Computed values

With PBEsol on r2SCAN geometries, we obtain for the (111) ISF in carborundum (SiC) in F-43m, cubic (free-electron density of 2×10²⁰ /cm³) (remark: not checked against measurements) a fault energy of 7.0 mJ/m².

Calculations on the coherent (111) twin boundary in gallium(III) arsenide (GaAs) in F-43m, cubic (rotation twin, n = 2×10²⁰ cm⁻³) with LDA on r2SCAN geometries (remark: not checked against measurements) yield a fault energy of 24.3 mJ/m².

Calculations on the I1 stacking fault on (0001) in AlN in P63mc (with 10×10²⁰ free electrons per cm³) with PBEsol on r2SCAN geometries (remark: not checked against measurements) yield a fault energy of -12.2 mJ/m².